[r2SCAN+DMFT at 600 K with no U on the anions] monoclinic InWO4 (space group P2/c), double counting: following, bands: r2scan, kelvin: 600, wavelength: 633: energy gap of the paramagnetic phase in the DMFT optical-response calculation = 0.0 eV, reflectivity at 633 nm (DMFT) = 10 %, α_DMFT(λ = 633 nm) = 11.5 per μm, DMFT optical spectral weight below 0.5 eV relative to band theory = 92 %, fraction of incident solar energy absorbed by the flat metal surface in DMFT = 68 %, visible light transmittance of a 10 nm film (DMFT) = 89.9 %
[r2SCAN+DMFT at 600 K with U = 3 eV, J = 0.3 eV and a fixed double counting] trigonal Mn4Fe2Ga3 (space group P-3m1), u: 3.0, j: 0.3, double counting: fixed, bands: r2scan, kelvin: 600, wavelength: 5000: energy gap of the paramagnetic phase in the DMFT optical-response calculation = 0.0 eV, reflectivity at 5000 nm (DMFT) = 86 %, α_DMFT(λ = 5000 nm) = 31.3 per μm, DMFT optical spectral weight below 0.5 eV relative to band theory = 96 %, fraction of incident solar energy absorbed by the flat metal surface in DMFT = 39.9 %, visible light transmittance of a 10 nm metal film (DMFT) = 22 %
[r2SCAN+DMFT at 600 K with a fixed double counting] orthorhombic Sc3Co2Ga9 (space group Immm), double counting: fixed, kelvin: 600, wavelength: 800: energy gap of the paramagnetic phase in the DMFT optical-response calculation = 0.0 eV, reflectivity at 800 nm (DMFT) = 56 %, α_DMFT(λ = 800 nm) = 51.2 per μm, DMFT optical spectral weight below 0.5 eV relative to band theory = 93 %, fraction of incident solar energy absorbed by the flat metal surface in DMFT = 43 %, visible light transmittance of a 10 nm metal film (DMFT) = 17 %
[r2SCAN+DMFT at 600 K with a fixed double counting] Fe5Ga3Ge2 (space group P4/mmm), double counting: fixed, bands: r2scan, kelvin: 600, wavelength: 5000: energy gap of the paramagnetic phase in the DMFT optical-response calculation = 0.0 eV, reflectivity at 5000 nm (DMFT) = 83 %, α_DMFT(λ = 5000 nm) = 26.8 per μm, DMFT optical spectral weight below 0.5 eV relative to band theory = 53 %, solar-weighted absorptance of a smooth, flat surface from dynamical mean-field theory = 41.4 %, visible light transmittance of a 10 nm metal film (DMFT) = 22 %
[r2SCAN+DMFT at 600 K with a fixed double counting] cubic Fe3Ge (space group Fm-3m), double counting: fixed, bands: r2scan, kelvin: 600, wavelength: 5000: energy gap of the paramagnetic phase in the DMFT optical-response calculation = 0.0 eV, reflectivity at 5000 nm (DMFT) = 79 %, α_DMFT(λ = 5000 nm) = 21.6 per μm, DMFT optical spectral weight below 0.5 eV relative to band theory = 107 %, solar-weighted absorptance of a smooth, flat surface from dynamical mean-field theory = 40.1 %, visible light transmittance of a 10 nm metal film (DMFT) = 25 %
[r2SCAN+DMFT at 600 K with no U on the anions] monoclinic Ni3AlO6 (space group P21/m), double counting: following, bands: r2scan, kelvin: 600, wavelength: 5000 (remark: as a metal, which may be false): energy gap of the paramagnetic phase in the DMFT optical-response calculation = 0.0 eV, solar-weighted absorptance of a smooth, flat surface from dynamical mean-field theory = 74 %
[r2SCAN+DMFT at 600 K with a fixed double counting] trigonal MnCo3Ge2 (space group P-3m1), double counting: fixed, bands: r2scan, kelvin: 600, wavelength: 5000: energy gap of the paramagnetic phase in the DMFT optical-response calculation = 0.0 eV, reflectivity at 5000 nm (DMFT) = 82 %, α_DMFT(λ = 5000 nm) = 23.9 per μm, DMFT optical spectral weight below 0.5 eV relative to band theory = 68 %, solar-weighted absorptance of a smooth, flat surface from dynamical mean-field theory = 43.7 %, visible light transmittance of a 10 nm metal film (DMFT) = 24 %
[r2SCAN+DMFT at 600 K with no U on the anions and a fixed double counting] monoclinic CuVO(SeO3)2 (space group P21/c), double counting: fixed, bands: r2scan, kelvin: 600, wavelength: 633 (remark: as a metal, which may be false): energy gap of the paramagnetic phase in the DMFT optical-response calculation = 0.0 eV, reflectivity at 633 nm (DMFT) = 15 %, α_DMFT(λ = 633 nm) = 4.8 per μm, DMFT optical spectral weight below 0.5 eV relative to band theory = 63 %, fraction of incident solar energy absorbed by the flat metal surface in DMFT = 86 %, visible light transmittance of a 10 nm metal film (DMFT) = 85 %